First-principles data

r²SCAN run on Ti₂Fe₃P₂ in R3m finished: hole conductivity effective mass (directional harmonic mean) = 0.600 m_e
PBEsol run on SrSnHgO₂Br₂ in Cm (remark: doubtful) finished: hole conductivity effective mass (directional harmonic mean) = 1.491 m_e
r²SCAN run on Rb₂Na₂ThO₄ in C2/m (remark: doubtful) finished: hole conductivity effective mass (directional harmonic mean) = 4.780 m_e
mBJ run on K₂BaMgP₂ in P4̄m2 finished: hole conductivity effective mass (directional harmonic mean) = 4.787 m_e
PBEsol run on CuMg₂AlTe₄ in I4̄2m finished: hole conductivity effective mass (directional harmonic mean) = 0.433 m_e, arithmetic mean of the Voigt and Reuss shear moduli = 16.17 GPa, E_Hill = 43.33 GPa, elastic stiffness coefficient c11 = 57.79 GPa, elastic stiffness coefficient c12 = 38.19 GPa, elastic stiffness coefficient c13 = 37.92 GPa
r²SCAN run on CsKAg₂O₄ in C2 (remark: doubtful) finished: hole conductivity effective mass (directional harmonic mean) = 3.486 m_e
LDA run on Mo3S2SeTe3 in Cm finished: hole conductivity effective mass (directional harmonic mean) = 1.159 m_e
r²SCAN run on RbGaBrCl2 in P1 (remark: doubtful) finished: hole conductivity effective mass (directional harmonic mean) = 2.322 m_e
rVV10 run on PdPtTe2O6 in P-1 finished: hole conductivity effective mass (directional harmonic mean) = 1.885 m_e, arithmetic mean of the Voigt and Reuss shear moduli = 19.37 GPa, E_Hill = 50.62 GPa, ω_max(Γ) of the simulation cell = 631.4 cm-1, mixing energy relative to PdTeO₃ and PtTeO₃ in the P21/m structure = -1.649 meV atom⁻¹, polycrystalline Poisson's ratio ν (Hill average) = 0.307
PBEsol run on LiAg₂NbS₄ in P4̄2m (remark: doubtful) finished: hole conductivity effective mass (directional harmonic mean) = 0.791 m_e
HSE06 run on La₂TaNbS₈ in C2 finished: hole conductivity effective mass (directional harmonic mean) = 0.463 m_e
rVV10 run on Ga₂Al₂TeSe₅ in Cm finished: hole conductivity effective mass (directional harmonic mean) = 0.313 m_e, arithmetic mean of the Voigt and Reuss shear moduli = 17.77 GPa, E_Hill = 45.80 GPa, ω_max(Γ) of the simulation cell = 305.5 cm-1, mixing energy relative to GaAlSe₃ and GaAlTe₃ in the Cmc21 structure = 18.89 meV atom⁻¹, polycrystalline Poisson's ratio ν (Hill average) = 0.288
r²SCAN run on Na₂GeBr₃Cl in Amm2 finished: hole conductivity effective mass (directional harmonic mean) = 1.506 m_e, ω_max(Γ) of the simulation cell = 201.8 cm-1
r²SCAN run on KLi₆PO₆ in R3̄m finished: hole conductivity effective mass (directional harmonic mean) = 1.755 m_e
r²SCAN run on KInH₂ in Cmcm (remark: doubtful) finished: hole conductivity effective mass (directional harmonic mean) = 0.324 m_e
mBEEF run on GaAl2P2As in I-4m2 finished: hole conductivity effective mass (directional harmonic mean) = 0.295 m_e
r2SCAN+rVV10 run on SrPbSb₂O₄Cl₂ in Amm2 finished: hole conductivity effective mass (directional harmonic mean) = 2.924 m_e
rVV10 run on Hf₂SnSSe₅ in P3m1 finished: hole conductivity effective mass (directional harmonic mean) = 0.292 m_e, arithmetic mean of the Voigt and Reuss shear moduli = 20.46 GPa, E_Hill = 51.44 GPa, elastic stiffness coefficient c11 = 110.5 GPa, elastic stiffness coefficient c12 = 25.71 GPa
PBEsol run on AgAuAs₂O₄ in Pm (remark: doubtful) finished: hole conductivity effective mass (directional harmonic mean) = 0.573 m_e
r²SCAN run on FrCs3CuBr3 in Amm2 (remark: doubtful) finished: hole conductivity effective mass (directional harmonic mean) = 2.309 m_e
r²SCAN run on Fr2PI5 in I4mm finished: hole conductivity effective mass (directional harmonic mean) = 1.692 m_e, ω_max(Γ) of the simulation cell = 319.5 cm-1
BLYP run on CaC₂N₂SeS in P1̄ finished: hole conductivity effective mass (directional harmonic mean) = 3.550 m_e
optB88-vdW run on Be₂Cd₂Se₃Te in Pm finished: hole conductivity effective mass (directional harmonic mean) = 0.260 m_e
PBEsol run on Al₂B₄N₅As in R3 finished: hole conductivity effective mass (directional harmonic mean) = 1.192 m_e, arithmetic mean of the Voigt and Reuss shear moduli = 118.6 GPa, E_Hill = 297.4 GPa, elastic stiffness coefficient c11 = 477.4 GPa, elastic stiffness coefficient c12 = 136.0 GPa